Crystal  Symmetry  Case  Functional  Remark  Result
cubic ZnTe  -  Sb at the Zn position (SbZn), overall spin moment 0 μB when the defect charge is +1, 1 μB when it is 0  HSE06  one vibration describes it poorly; from an extrapolated curve; such barriers missed their lab check, and real ones can be far lower  height of the crossing point above the initial-state minimum in the configuration coordinate diagram, electron capture at q = +1 0.01 eV
wurtzite AlN  P6_3mc, No. 186  P at the N position (PN), M_tot = 0 μ_B at q = +2, M_tot = 1 μ_B at q = +1, metastable state at q = +2  DD-r2SCAN  a lower electronic state was found; one vibration describes it poorly; such barriers missed their lab check, and real ones can be far lower  classical hole trapping barrier from configuration-coordinate potential energy curves, defect charge +1 before capture 0.07 eV
zircon-type HfSiO4  -  Co at the Hf position (CoHf), overall spin moment 4 μB when the defect charge is -1, 3 μB when it is -2  DD-r2SCAN  a real capture probably passes through an excited state; from an extrapolated curve; such barriers missed their lab check, and real ones can be far lower  classical hole trapping barrier from configuration-coordinate potential energy curves, defect charge -2 before capture 1.04 eV
α-quartz SiO2  -  complex formed by H in an interstitial position and C at the Si position (H_i–C_Si), M_tot = 0 μ_B at q = +1, M_tot = 1 μ_B at q = 0, metastable state at q = +1  HSE06  it has rearranged away from the named sites; one charge is never the lowest (negative U); one vibration describes it poorly; such barriers missed their lab check, and real ones can be far lower  classical hole trapping barrier from configuration-coordinate potential energy curves, defect charge 0 before capture 0.98 eV; Eb (Marcus), hole capture, q = 0 0.69 eV
HfZrO4  Pc  Au on Hf's site, net spin 0 μB at charge +1 and 1 μB at charge 0  DD-r2SCAN  from an extrapolated curve; such barriers missed their lab check, and real ones can be far lower  height of the crossing point above the initial-state minimum in the configuration coordinate diagram, electron capture at q = +1 2.23 eV
sinoite (Si2N2O)  -  Bi at the Si position (BiSi), overall spin moment 1 μB when the defect charge is 0, 0 μB when it is -1  DD-r2SCAN  from an extrapolated curve; such barriers missed their lab check, and real ones can be far lower  classical hole trapping barrier from configuration-coordinate potential energy curves, defect charge -1 before capture 1.85 eV
rutile TiO2  -  vacancy on the Ti sublattice (VTi), overall spin moment 1 μB when the defect charge is -3, 0 μB when it is -4  HSE06  one charge is never the lowest (negative U); an unsure charge correction; depends on the cell's size; the host also self-traps holes; from an extrapolated curve; such barriers missed their lab check, and real ones can be far lower  classical hole trapping barrier from configuration-coordinate potential energy curves, defect charge -4 before capture 0.23 eV; Eb (Marcus), hole capture, q = -4 0.23 eV
hexagonal GaN  -  complex formed by a vacancy on the Ga sublattice and Be at the Ga position (VGa–BeGa), overall spin moment 2 μB when the defect charge is 0, 3 μB when it is -1  HSE06  the same atoms are lower as another defect; may be a broken-symmetry spin state; the spin is unsure; the carrier changes its orbital on the way; from an extrapolated curve; such barriers missed their lab check, and real ones can be far lower  classical hole trapping barrier from configuration-coordinate potential energy curves, defect charge -1 before capture 0.10 eV
diamond cubic Si  -  complex formed by Cl in an interstitial position and a substitutional Bi atom (Cl_i–Bi_Si), overall spin moment 0 μB when the defect charge is +2, 1 μB when it is +1  HSE06  one charge is never the lowest (negative U); the pair isn't bound at some charges; from an extrapolated curve; such barriers missed their lab check, and real ones can be far lower  classical hole trapping barrier from configuration-coordinate potential energy curves, defect charge +1 before capture 0.11 eV
monoclinic ZrO2  -  Cd at the Zr position (CdZr), overall spin moment 0 μB when the defect charge is 0, 1 μB when it is -1  HSE06  a lower electronic state was found; one charge is never the lowest (negative U); one vibration describes it poorly; the host also self-traps holes; such barriers missed their lab check, and real ones can be far lower  classical hole trapping barrier from configuration-coordinate potential energy curves, defect charge -1 before capture 0.25 eV
α-Al2O3  R-3c  Mn on Al's site, net spin 4 μB at charge 0 and 5 μB at charge -1  HSE06  the carrier changes its orbital on the way; from an extrapolated curve; such barriers missed their lab check, and real ones can be far lower  classical hole trapping barrier from configuration-coordinate potential energy curves, defect charge -1 before capture 0.75 eV
hexagonal La2O3  -  Co at the La position (CoLa), overall spin moment 4 μB when the defect charge is 0, 3 μB when it is -1  HISS  the host also self-traps holes; from an extrapolated curve; such barriers missed their lab check, and real ones can be far lower  classical hole trapping barrier from configuration-coordinate potential energy curves, defect charge -1 before capture 0.15 eV
beta-Ga2O3  C2/m, No. 12  Mo at the Ga position (MoGa), 6-coordinate Ga site, mean Ga–O bond length 2.00 Å, spin-only moments 2 μB (charge +1) and 3 μB (charge 0)  r2SCAN  the host also self-traps holes; from an extrapolated curve; such barriers missed their lab check, and real ones can be far lower  classical hole trapping barrier from configuration-coordinate potential energy curves, defect charge 0 before capture 0.64 eV
β-Si3N4  -  complex formed by Ti at the Si position and C at the Si position (TiSi–CSi), M_tot = 0 μ_B at q = -2, M_tot = 1 μ_B at q = -3, metastable state at q = -2  r2SCAN  it has rearranged away from the named sites; such barriers missed their lab check, and real ones can be far lower  height of the crossing point above the initial-state minimum in the configuration coordinate diagram, electron capture at q = -2 0.01 eV; Eb (Marcus), electron capture, q = -2 0.01 eV
MgO  Fm-3m  C on O's site, net spin 1 μB at charge +5 and 0 μB at charge +4  r2SCAN  it has rearranged away from the named sites; one charge is never the lowest (negative U); an unsure charge correction; one charge would lose its carrier to a band; such barriers missed their lab check, and real ones can be far lower  classical hole trapping barrier from configuration-coordinate potential energy curves, defect charge +4 before capture 0.94 eV
zinc-blende GaAs  F-43m  O on As's site next to interstitial H, net spin 1 μB at charge +1 and 0 μB at charge 0, in a metastable form at charge 0  HISS  one charge is never the lowest (negative U); it has rearranged away from the named sites; one vibration describes it poorly; such barriers missed their lab check, and real ones can be far lower  classical hole trapping barrier from configuration-coordinate potential energy curves, defect charge 0 before capture 0.03 eV
cubic Y2O3  -  Ca at the Y position (CaY), 6-coordinate Y site, mean Y–O bond length 2.28 Å, spin-only moments 1 μB (charge 0) and 0 μB (charge -1)  HSE06  the same atoms are lower as another defect; the host also self-traps holes; from an extrapolated curve; such barriers missed their lab check, and real ones can be far lower  classical hole trapping barrier from configuration-coordinate potential energy curves, defect charge -1 before capture 0.04 eV; Eb (Marcus), hole capture, q = -1 0.06 eV
rhombohedral LaAlO3  -  vanadium at the Al position, overall spin moment 1 μB when the defect charge is +1, 2 μB when it is 0  r2SCAN  the carrier changes its orbital on the way; from an extrapolated curve; such barriers missed their lab check, and real ones can be far lower  height of the crossing point above the initial-state minimum in the configuration coordinate diagram, electron capture at q = +1 0.42 eV
4H-SiC  P63mc  Mg on Si's site next to Si on C's site, on the quasi-cubic site of C and the quasi-cubic site of Si, net spin 1 μB at charge +3 and 2 μB at charge +2  HISS  it has rearranged away from the named sites; one charge is never the lowest (negative U); one vibration describes it poorly; from an extrapolated curve; such barriers missed their lab check, and real ones can be far lower  classical hole trapping barrier from configuration-coordinate potential energy curves, defect charge +2 before capture 1.19 eV
cubic BAs  F-43m, No. 216  Ge at the B position (GeB), overall spin moment 0 μB when the defect charge is +1, 1 μB when it is 0  DD-r2SCAN  such barriers missed their lab check, and real ones can be far lower  height of the crossing point above the initial-state minimum in the configuration coordinate diagram, electron capture at q = +1 0.06 eV; Eb (Marcus), electron capture, q = +1 0.04 eV
tetragonal SrTiO3  I4/mcm, No. 140  Ru at the Ti position (RuTi), overall spin moment 3 μB when the defect charge is +1, 2 μB when it is 0  HSE06  the carrier changes its orbital on the way; depends on the cell's size; may include a distortion of the host itself; from an extrapolated curve; such barriers missed their lab check, and real ones can be far lower  height of the crossing point above the initial-state minimum in the configuration coordinate diagram, electron capture at q = +1 0.09 eV
cassiterite (SnO2)  -  N at the O position (NO), M_tot = 1 μ_B at q = +4, M_tot = 2 μ_B at q = +3, metastable state at q = +3  HISS  it has rearranged away from the named sites; the same atoms are lower as another defect; one charge is never the lowest (negative U); from an extrapolated curve; such barriers missed their lab check, and real ones can be far lower  height of the crossing point above the initial-state minimum in the configuration coordinate diagram, electron capture at q = +4 0.00 eV; Eb (Marcus), electron capture, q = +4 0.00 eV; Eb (Marcus), hole capture, q = +3 0.99 eV
zinc-blende SiGe  -  Cu at the Si position (CuSi), chemically ordered alloy, total spin moment of 1 μ_B in the -2 charge state and 0 μ_B in the -3 charge state  HISS  such barriers missed their lab check, and real ones can be far lower  height of the crossing point above the initial-state minimum in the configuration coordinate diagram, electron capture at q = -2 0.00 eV; Eb (Marcus), electron capture, q = -2 0.00 eV; Eb (Marcus), hole capture, q = -3 2.33 eV
wurtzite ZnO  P63mc  In on Zn's site next to interstitial H, net spin 1 μB at charge +1 and 0 μB at charge 0, in a metastable form at charge +1  HSE06  one charge is never the lowest (negative U); the pair isn't bound at some charges; from an extrapolated curve; such barriers missed their lab check, and real ones can be far lower  height of the crossing point above the initial-state minimum in the configuration coordinate diagram, electron capture at q = +1 0.01 eV